First-principles data

According to r²SCAN+rVV10, monoclinic Br<sub>4</sub>LaRa (space group No. 15) has an ε<sub>2</sub> at 0.5 eV excluding the intraband (Drude) term of 0.37, an ε<sub>2</sub> at 0.75 eV excluding the intraband (Drude) term of 0.35, an ε<sub>2</sub> at 1 eV excluding the intraband (Drude) term of 0.33, an ε<sub>2</sub> at 1.25 eV excluding the intraband (Drude) term of 0.43, an ε<sub>2</sub> at 1.5 eV excluding the intraband (Drude) term of 1.4 and an ε<sub>2</sub> at 2 eV excluding the intraband (Drude) term of 1.9.
According to r²SCAN+rVV10, trigonal CCl<sub>2</sub>DyGd (space group No. 156) has a m<sub>e</sub>* of 0.43 mₑ.
According to r²SCAN+U, monoclinic Y<sub>3</sub>Fe<sub>4</sub>CmO<sub>12</sub> (space group No. 6) has a N<sub>v</sub> at room temperature of 2.8e+20 cm⁻³, a valence-band separation E<sub>v1</sub> − E<sub>v2</sub> within the VBM spin channel of 0.02 eV and an energy separation between the spin-up and spin-down valence-band maxima of 0.19 eV.
At the r2SCAN level, monoclinic Ga<sub>3</sub>NiSc<sub>3</sub> (space group No. 12) shows a per-atom electron population of the occupied Ga(4p) states of 2.7 and a mean energy of the filled gallium 4p states measured from the Fermi level of -2.29 eV.
According to r²SCAN+U, triclinic Bi<sub>2</sub>MnO<sub>6</sub>Y (space group No. 1) has a cell volume per atom of 14.5 Å3/atom.
At the r²SCAN shifted to the HSE06 gap level, monoclinic MgMnS<sub>4</sub>Sc (space group No. 15) shows a 589 nm refractive index for polarization 59° off the c-axis of 2.00, a 589 nm refractive index along an indicatrix axis inclined at 16° to a of 2.60 and a refractive index for 589 nm light polarised parallel to the b-axis of 2.69.
At the r2SCAN level, Sc2CuZn (space group P4/mmm) shows a per-atom electron population of the occupied Sc(3d) states of 2.0, a mean energy of the filled scandium 3d states measured from the Fermi level of -1.77 eV, a per-atom electron population of the occupied Cu(3d) states of 9.7, a mean energy of the filled copper 3d states measured from the Fermi level of -3.37 eV, a per-atom electron population of the occupied Zn(3d) states of 9.9 and a mean energy of the filled zinc 3d states measured from the Fermi level of -7.28 eV.
According to r2SCAN, tetragonal BiPd<sub>14</sub>Sb (space group No. 123) has a cell volume per atom of 15.8 Å3/atom.
According to r²SCAN+rVV10 shifted to the HSE06 gap, RbCdAsCl6 (space group P312) has a refractive index for 589 nm light polarised normal to the c axis of 1.95 and a refractive index for 589 nm light polarised parallel to the c-axis of 1.93.
According to r2SCAN, trigonal Au<sub>6</sub>Ba<sub>2</sub>Ge (space group No. 164) has a minimum gold–germanium bond distance d<sub>min</sub> of 2.75 angstrom and a minimum barium–gold bond distance d<sub>min</sub> of 3.33 angstrom.
According to r²SCAN+rVV10, monoclinic Na<sub>4</sub>S<sub>4</sub>Th (space group No. 12) has a per-atom electron population of the occupied Th(6d) states of 2.3, a per-atom electron population of the occupied Th(5f) states of 0.7, a band center ε_5f − E<sub>VBM</sub> of occupied Th states of -0.80 eV, a per-atom electron population of the occupied S(3p) states of 5.0 and a band center ε_3p − E<sub>VBM</sub> of occupied S states of -1.13 eV.
At the r2SCAN level, Tb6Co2Ga (space group Immm) shows a per-atom electron population of the occupied Ga(4p) states of 2.5 and a mean energy of the filled gallium 4p states measured from the Fermi level of -1.65 eV.